[GGA-PBEsol] Cs2SnGeCl6 in Pm: heat of formation = -1.45 eV per atom
[LAK] PbPd3Te4 in Pmmm (remark: doubtful: it includes the strain energy of another functional's geometry): heat of formation = -0.19 eV per atom
[PET-OMat-S (machine-learned potential)] HfAuAl in F-43m: heat of formation = -0.53 eV per atom
[DFT-LDA] InGaSe2 in P-6m2: heat of formation = -0.51 eV per atom
[GGA-PBE] Hf2Zr2CN3 in R-3m: heat of formation = -1.58 eV per atom
[GGA-PBEsol] LiAu2PbSn2 in R3m: heat of formation = -0.26 eV per atom
[GGA-PBEsol] Ni3Pd in R-3m: heat of formation = 0.08 eV per atom
[DFT-LDA] W2NbCN2 in Pm (remark: doubtful: it includes the strain energy of another functional's geometry): heat of formation = -0.64 eV per atom
[GGA-PBE] Sr2InNbS6 in Pmm2 (remark: doubtful: it includes the strain energy of another functional's geometry): heat of formation = -1.21 eV per atom
[GGA-PBEsol] IrNiSi in F-43m: heat of formation = 0.00 eV per atom
[SCAN] Sr2ScTaO6 in C2/c (remark: doubtful: it includes the strain energy of another functional's geometry): heat of formation = -3.55 eV per atom
[PBE+D3(BJ)] Cd3P2 in Ia-3 (remark: doubtful: it includes the strain energy of another functional's geometry): heat of formation = 0.01 eV per atom; vs measured: Cd3P2 (P42/nmc): formation enthalpy = -100.9 kJ/mol (298 K)
[SCAN] WVSe3Te in P3m1 (remark: doubtful: it includes the strain energy of another functional's geometry): heat of formation = -0.51 eV per atom
[vdW-DF-cx] WMoN2 in P-6m2, P-6m2 configuration, 6% heteroatomic pairs (remark: doubtful: it includes the strain energy of another functional's geometry): heat of formation = -0.71 eV per atom
[GGA-PBE] FeNi6Al in P4/mmm: heat of formation = -0.26 eV per atom
[DFT-LDA] stannite Cu2HgSiTe4 in I-42m: heat of formation = 0.02 eV per atom